{"formula": "orthorhombic CsTaB2O6 (010)", "sg": "No. 31", "case": "top layer O, then Cs and Ta, from the bulk band edges", "xc": "r2SCAN", "electron affinity χ [eV]": 1.91}
{"formula": "rhombohedral La2Ni7 (10-11)", "sg": "No. 166", "case": "top layer Ni, then La, Ni and La and, on the other side, top layer La, then Ni, La and Ni", "xc": "r2SCAN", "surface energy γ̄ (mean of top and bottom surfaces) [J/m^2]": 1.57, "directionally averaged mean tensile surface stress f [N/m]": 2.7}
{"formula": "FeSi0.5Al0.5", "sg": "No. 221", "case": "random-alloy phase", "xc": "r2SCAN", "mean absolute spin magnetic moment within Fe atomic spheres [μB]": 0.30}
{"formula": "monoclinic ordered Hf0.5Zr0.5O2", "sg": "No. 7", "case": "Ta on the Hf site paired with Ga on the Hf site (Ta_Hf–Ga_Hf), an ordered alloy", "xc": "r2SCAN", "remark": "some electrons of Ga_Hf–Ta_Hf(-4) may be the host's own; some electrons of Ga_Hf–Ta_Hf(-5) may be the host's own; Ga_Hf–Ta_Hf(-5) may not be converged; the host may rearrange around Ga_Hf–Ta_Hf(-5); the host may rearrange around Ga_Hf–Ta_Hf(-4)", "ε(4−/5−) − Ev [eV]": 4.71}